When Si2CGe (Cm) (+1% biaxial strain in the (010) plane) is calculated with PBEsol, the energy relative to the unstrained structure is 1.829 meV per atom and the average in-plane stress (tensile positive) is 2.032 GPa.

When monoclinic HfWO4 (#7) (under +3.6% shear between [001] and [010]) is calculated with SevenNet-0 (machine-learned potential), the energy relative to the unstrained structure is 1.733 meV per atom and the shear component of the stress tensor is 1.570 GPa.

We ran PET-MAD-S 1.6 (machine-learned potential) on trigonal Ga3AlN3P (#156) (under +4.5% shear between [0001] and [1-100]) and found that its energy relative to the unstrained structure is 5.393 meV per atom and its shear component of the stress tensor is 2.827 GPa.

We ran MACE-MPA-0 (machine-learned potential) on hexagonal Ti2TaC2Si (#186) (biaxial ε_∥ = +1.5%, (0001) plane) and found that its energy relative to the unstrained structure is 6.342 meV per atom and its average in-plane stress (tensile positive) is 5.400 GPa.

When a two-dimensional crystal of In2TeSe (in-plane uniaxial ε = +2%, ⊥ shortest lattice translation, other dimensions kept constant) is calculated with SevenNet-l3i5 (machine-learned potential), the energy relative to the unstrained structure is 1.800 meV per atom and the σ_2D (uniaxial, tensile positive) is 0.746 N/m.

We ran PBEsol on Ru3RhCo2Al6 (Cm) (-3.6% biaxial strain in the (001) plane) and found that its energy relative to the unstrained structure is 49.96 meV per atom and its average in-plane stress (tensile positive) is -18.73 GPa.

We ran PBEsol on tetragonal LiMg14SbO16 (#123) (under biaxial strain of +1.5% in the (110) plane, other dimensions fixed) and found that its energy relative to the unstrained structure is 4.662 meV per atom and its average in-plane stress (tensile positive) is 5.327 GPa.

When cubic C (#227) (under +3.6% shear between [110] and [001]) is calculated with PBE+D3(BJ), the energy relative to the unstrained structure is 13.18 meV per atom and the shear component of the stress tensor is 20.49 GPa.

When orthorhombic SiO2 (#19) (biaxial ε_∥ = +0.75%, (100) plane) is calculated with PET-OMAD-S (machine-learned potential), the energy relative to the unstrained structure is 0.243 meV per atom and the average in-plane stress (tensile positive) is 0.329 GPa.

When InGaSe2 (I222) (-0.5% uniaxial strain along [010]) is calculated with PBEsol, the energy relative to the unstrained structure is 0.111 meV per atom and the uniaxial stress σ (positive in tension) is -0.224 GPa.

We ran MACE-MPA-0 (machine-learned potential) on orthorhombic InGaSeTe (#46) (under biaxial strain of +1.5% in the (001) plane, other dimensions fixed) and found that its energy relative to the unstrained structure is 2.518 meV per atom and its average in-plane stress (tensile positive) is 0.870 GPa.

We ran optB88-vdW on tetragonal Mn6AuGaC2 (#123) (biaxial ε_∥ = +0.5%, (100) plane) (remark: doubtful: it includes the strain energy of another functional's geometry) and found that its energy relative to the unstrained structure is 0.398 meV per atom.

When monoclinic TiMoCN (#8) (under biaxial strain of -3.6% in the (001) plane, other dimensions fixed) is calculated with SevenNet-0 (machine-learned potential), the energy relative to the unstrained structure is 47.72 meV per atom and the average in-plane stress (tensile positive) is -20.81 GPa.

We ran r2SCAN on WMoN2 (Pmm2) (+1.5% biaxial strain in the (010) plane) (remark: doubtful: it includes the strain energy of another functional's geometry) and found that its energy relative to the unstrained structure is 15.50 meV per atom.

We ran PET-OMat-S+D3(BJ) (machine-learned potential) on β-BiI (+1.5% [100] uniaxial strain) and found that its energy relative to the unstrained structure is 0.368 meV per atom and its uniaxial stress σ (positive in tension) is 0.192 GPa.

When hexagonal WMoSe4 (#187) (biaxial ε_∥ = +0.75%, (0001) plane) is calculated with PET-OMAD-S+D3(BJ) (machine-learned potential), the energy relative to the unstrained structure is 1.613 meV per atom and the average in-plane stress (tensile positive) is 1.813 GPa.

We ran MACE-MPA-0 (machine-learned potential) on tetragonal Ti2GaAl (#123) (under biaxial strain of +2.25% in the (001) plane, other dimensions fixed) and found that its energy relative to the unstrained structure is 12.80 meV per atom and its average in-plane stress (tensile positive) is 5.402 GPa.

We ran PBEsol on wurtzite BeO (P63mc) (+3% uniaxial strain along [0001]) and found that its energy relative to the unstrained structure is 8.126 meV per atom and its uniaxial stress σ (positive in tension) is 12.88 GPa.

When KLaTi2O6 (Amm2) (-2% uniaxial strain along [001]) is calculated with MACE-MPA-0+D3(BJ) (machine-learned potential) (remark: doubtful), the energy relative to the unstrained structure is 4.090 meV per atom and the uniaxial stress σ (positive in tension) is -5.482 GPa.

When wurtzite InSb (#186) (biaxial ε_∥ = -1%, (0001) plane) is calculated with LDA, the energy relative to the unstrained structure is 2.105 meV per atom and the average in-plane stress (tensile positive) is -1.013 GPa.

We ran PBE on triclinic Al5InWO12 (#1) (biaxial ε_∥ = -0.5%, (001) plane) and found that its energy relative to the unstrained structure is 0.477 meV per atom and its average in-plane stress (tensile positive) is -1.349 GPa.

We ran PET-OMat-S (machine-learned potential) on hexagonal MoRu9 (#187) (under biaxial strain of -1.5% in the (0001) plane, other dimensions fixed) and found that its energy relative to the unstrained structure is 14.09 meV per atom and its average in-plane stress (tensile positive) is -11.22 GPa.

We ran GFN1-xTB (tight binding) on GaAl4As5 (Imm2) (+1% uniaxial strain along [001], other dimensions held) and found that its energy relative to the unstrained structure is 0.598 meV per atom and its uniaxial stress σ (positive in tension) is 0.866 GPa.

We ran PET-MAD-S 1.6 (machine-learned potential) on monoclinic LiAg3Cl4 (#12) (biaxial ε_∥ = +1.5%, (001) plane) and found that its energy relative to the unstrained structure is 1.452 meV per atom and its average in-plane stress (tensile positive) is 0.745 GPa.

When InGaN2 (P3m1) (+1% uniaxial strain along [11-20]) is calculated with GFN1-xTB (tight binding), the energy relative to the unstrained structure is 0.481 meV per atom and the uniaxial stress σ (positive in tension) is 1.031 GPa.

We ran MACE-MPA-0 (machine-learned potential) on cubic perovskite SrCoO3 (#221) (biaxial ε_∥ = -3%, (001) plane) and found that its energy relative to the unstrained structure is 6.910 meV per atom and its average in-plane stress (tensile positive) is -3.796 GPa.

We ran Stillinger-Weber (force field) on a two-dimensional crystal of MoSeTe (uniaxial strain of +3% parallel to the shortest primitive vector) and found that its energy relative to the unstrained structure is 8.196 meV per atom and its σ_2D (uniaxial, tensile positive) is 2.522 N/m.

We ran SevenNet-0 (machine-learned potential) on monoclinic In2Al2NAs3 (#6) (+1.2% [100] uniaxial strain) and found that its energy relative to the unstrained structure is 0.334 meV per atom and its uniaxial stress σ (positive in tension) is 0.419 GPa.

When hexagonal MoSSe (#186) (biaxial ε_∥ = +2.4%, (0001) plane) is calculated with MACE-MPA-0+D3(BJ) (machine-learned potential), the energy relative to the unstrained structure is 17.77 meV per atom and the average in-plane stress (tensile positive) is 5.928 GPa.

We ran PET-MAD-S 1.6 (machine-learned potential) on monoclinic Na4B2O5 (#15) (under biaxial strain of +2% in the (100) plane, other dimensions fixed) and found that its energy relative to the unstrained structure is 3.367 meV per atom and its average in-plane stress (tensile positive) is 2.308 GPa.

When monoclinic CrPb2O5 (#12) (+0.8% [100] uniaxial strain) is calculated with PBEsol, the energy relative to the unstrained structure is 0.219 meV per atom and the uniaxial stress σ (positive in tension) is 0.530 GPa.

When trigonal Hf3ZrNb2N6 (#156) (biaxial ε_∥ = -1%, (0001) plane) is calculated with PET-MAD-S 1.6 (machine-learned potential), the energy relative to the unstrained structure is 2.149 meV per atom and the average in-plane stress (tensile positive) is -2.935 GPa.